Hf31WO64 (space group P-42m)
functional: r2SCAN
remark: the magnetic order is undecided
largest atom-resolved magnetic moment: 0.93 μB
volume magnetization μ0M: 0.02 T

Sr2Ni2BN3 (space group P4/mmm)
functional: r2SCAN
remark: the magnetic order is undecided
largest atom-resolved magnetic moment: 0.56 μB
volume magnetization μ0M: 0.12 T
absolute spin polarisation at the Fermi level: 38 %
energy of the lowest non-ferromagnetic order relative to the ferromagnetic state: 0.0 meV per magnetic atom

SrPd7 (space group P63/mmc)
functional: r2SCAN
remark: the magnetic order is undecided
largest atom-resolved magnetic moment: 0.17 μB
volume magnetization μ0M: 0.09 T
absolute spin polarisation at the Fermi level: 41 %
energy of the lowest non-ferromagnetic order relative to the ferromagnetic state: 1.2 meV per magnetic atom

Ta5FeRu6 (space group Immm)
functional: r2SCAN
largest atom-resolved magnetic moment: 2.97 μB
volume magnetization μ0M: 0.00 T
absolute spin polarisation at the Fermi level: 0.00 %
energy of the lowest non-ferromagnetic order relative to the ferromagnetic state: -31 meV per magnetic atom